DFT results

crystal, symmetry, case, theory, result
3C-silicon carbide, #216, "C–Al defect pair (C_Si–Al_Si), 3C polytype, charge 0, spin 1/2, about Cs symmetry, nucleus: C with 1 C at 1.69 Å and 3 Si at 1.92 to 1.93 Å, 2.6 Å from the atom with the most spin", PBEsol on HSE06 geometries, carbon-13 contact hyperfine coupling 17.7 MHz; ¹³C anisotropic hyperfine parameter b (A∥ = a + 2b) 5.02 MHz; net spin within the atom's Voronoi cell 0.045 electrons
diamond (carbon), -, "O–Mg defect pair (O_C–Mg_C), charge -1, spin 1/2, about Cs symmetry, nucleus: C with 4 C at 1.53 to 1.55 Å, 2.32 Å from the atom with the most spin, mean of 2 alike", HSE, carbon-13 contact hyperfine coupling 44.1 MHz; ¹³C anisotropic hyperfine parameter b (A∥ = a + 2b) 4.91 MHz; net spin within the atom's Voronoi cell 0.041 electrons; integrated s spin density inside the atomic PAW sphere 0.006 electrons; p-orbital spin population in the atom's PAW sphere 0.023 electrons